Computed values

Task: estimate the DFT (r2SCAN) result for AlSb2Se2Cl4 (space group P-1).
Answer: total magnetic moment per atom 0.00 Bohr magnetons per atom

Task: estimate the DFT (r2SCAN) result for the (111) face of LuInO3 (space group Ibca).
Answer: γ_surf 1.05 J m⁻²

Task: estimate the DFT (r2SCAN) result for LiBeN (space group P2_1/c).
Answer: density 1.97 g/cc, E_compound − E_competing phases -84 meV per atom and cohesive energy 4.39 eV per atom

Q: What does HSE06, with r2SCAN's spin-orbit correction give for Mg2Si2AsP3 (space group C2)?
A: The calculated bandgap of the PV cell absorber is 1.92 eV.

Task: estimate the DFT (r2SCAN) result for Ti2BC (space group Cmcm).
Answer: total magnetic moment per atom 0.00 Bohr magnetons per atom

Q: What does DFT (r2SCAN) give for Ni5Zn3 (space group Cmmm)?
A: The volume is 11.3 A^3/atom.

Task: estimate the G0W0 with spin-orbit coupling result for KCdAs (space group P4/nmm).
Answer: calculated band gap 0.94 eV

Q: What does r2SCAN+DMFT at 600 K with a fixed double counting, paramagnetic give for FeCoB2 (space group P2_1/m) (double counting: fixed, bands: r2scan, kelvin: 600)?
A: The paramagnetic DMFT band gap is 0.0 eV, the maximum persistent local moment μ_loc (one Cartesian component, paramagnetic DMFT) is 0.63 μB and the largest single-axis instantaneous local moment from dynamical mean-field theory is 1.80 μB.

Task: estimate the derived from diffusion Monte Carlo on cohesion (with LDA's fixed nodes) and from the RPA on formation and cohesion (on r2SCAN's orbitals) result for Ba2P7Br (space group P2_1/m).
Answer: RPA underestimate of E_coh 0.04 eV per atom

Q: What does hybrid DFT (HSE06) give for Si(CN2)2 (space group Pn-3m)?
A: The calculated E_g (direct) is 5.57 eV.

Q: What does r2SCAN+DMFT at 600 K with a fixed double counting, paramagnetic give for Ti2CrRh (space group P4/mmm)?
A: The paramagnetic DMFT band gap is 0.0 eV, the DMFT quasiparticle mass enhancement m*/m_b is 1.30, the γ per formula unit (DMFT) is 9.0 mJ/(mol K²), the instantaneous local moment (DFT+DMFT) is 1.982 μB and the long-time μ_loc (DMFT) is 0.45 μB.

Q: What does DFT (r2SCAN) give for weberite calcium pyroantimonate?
A: The enthalpy of formation is -2.35 eV per atom.

Q: What does DFT (r2SCAN) give for the (102) face of Li2Sr2Nb3O10 (space group I4/mmm)?
A: The γ_surf is 1.10 J m⁻².

Q: What does DFT (r2SCAN) give for the (131) face of MnCo6Al5 (space group Cmmm)?
A: The work function φ is 4.33 eV.

As measured, Fe (Im-3m) has a shear modulus of 82 GPa (polycrystal, electrolytic) and a Young's modulus of 200 GPa (α).
Q: What does DFT (r2SCAN) give for bcc Fe (space group Im-3m)?
A: The modulus of rigidity is 67 GPa and the elastic modulus is 177 GPa.

Q: What does DFT (r2SCAN) give for the (01-12) face of CaBePH (space group P3m1)?
A: The γ_surf is 0.96 J m⁻².